First-principles data

r²SCAN run on orthorhombic AlSr [Cmcm, No. 63] finished: unit-cell edge length a = 10.02 Å, lattice parameter b = 8.132 Å, lattice parameter c = 5.860 Å
r²SCAN run on trigonal Al4As6BIn [P3m1, No. 156], Zn at the In position, site fraction 1/4 finished: unit-cell edge length a = 3.950 Å, lattice parameter c = 19.55 Å, average bond length at the dopant site (4 nearest neighbors) = 2.410 Å, per-atom volume change ΔV/V0 = -1.372 %